Calculated properties

1. reaction of Mo(CH$_{2}$CHCH$_{2}$)* with H* forming Mo* and CH$_{3}$CHCH$_{2}$* on Mo(321): r²SCAN+rVV10//rev-vdW-DF2 (remark: the same calculation in rev-vdW-DF2 missed its lab check; the saddle is only one stage's, and another may be higher; DFT didn't follow the whole path) E$_{a}$ relative to separately adsorbed reactants 1.35 eV
2. reaction Ru(chd)(CO)3* + O* → Ru(CO)3* + cyclo[CH(O)CH2CH2CHCHCH]* on Ru(0001) precovered with 5.0 O per nm², 1.59 nm² cell, chd: 1,3-cyclohexadiene: optB88-vdW//rev-vdW-DF2 (remark: the same calculation in rev-vdW-DF2 missed its lab check on clean surfaces' barriers; the layer rearranges into a higher form than its reference, and a lower one may exist; only an estimate, as no saddle converged) E$_{a}$ relative to separately adsorbed reactants 2.63 eV